First-principles data

r2SCAN on r2SCAN+rVV10 geometries run on free-standing (001) slab of polar orthorhombic (Pca21) Hf0.5Zr0.5O2 with 8 cation layers, bare slab with optimized in-plane lattice, c as the polar axis, Hf planes alternating with Zr planes, areas and positive/negative faces defined as cut (remark: not checked against measurements; the film left that phase as it relaxed, and what it became depends on the search) finished: surface excess energy per unit area relative to the parent crystal, averaged over both sides = 1.056 J/m^2, energy measured from that of the bulk P21/c monoclinic structure = 273.2 meV per cation, vacuum-level shift on going from the negatively to the positively polarised face = 0.01 eV
r2SCAN on r2SCAN+rVV10 geometries run on freestanding polar orthorhombic (Pmn2_1) HfO2 (011) slab with 5 cation layers, indexed on a 3.4 × 5.1 × 3.8 Å cell, with 2 H2O taken up on each face per 43 Å² cell, faces named by its polarization as cut (remark: not checked against measurements; the film left that phase as it relaxed, and what it became depends on the search) finished: surface excess energy per unit area relative to the parent crystal and gaseous H2O at 0 K, averaged over both sides = -0.135 J/m^2, E_form from bulk monoclinic P21/c and free molecular H2O at 0 K = 88.5 meV per cation
r2SCAN+rVV10 run on free-standing (111) slab of polar orthorhombic (Pca21) ZrO2 with 5 cation layers, c as the polar axis, 1 O removed from each side per 46 Å² cell, 2 Cl added for every O removed (remark: not checked against measurements; includes the effect of the field from its faces' net charge; it may have no barrier to the lower form; only metastable) finished: surface excess energy per unit area, averaged over the top and bottom surfaces and referenced to the crystal and free HCl and H2O at 0 K = 0.878 J/m^2, energy measured from bulk monoclinic (P21/c) and reservoirs of free HCl and H2O at 0 K = 285.5 meV per cation, oxygen-to-chlorine substitution energy of the bare film per O replaced by 2 Cl (reactant HCl, byproduct H2O, negative if favorable) = -2.030 eV, energy relative to the most stable structure found for this film = 28 meV per cation
LDA on r2SCAN+rVV10 geometries run on (-201) slab in vacuum with 4 cation layers cleaved from bulk θ-Al2O3 (space group C2/m), clean slab, indexed to a 11.8 × 2.9 × 5.6 Å bulk cell (remark: not checked against measurements; the film left that phase as it relaxed, and what it became depends on the search) finished: surface excess energy per unit area relative to the parent crystal, averaged over both sides = 1.490 J/m^2, energy relative to the bulk α (corundum, R-3c) phase = 605.7 meV per cation, vacuum-level difference ΔE_vac between the two sides (absolute value) = 0.00 eV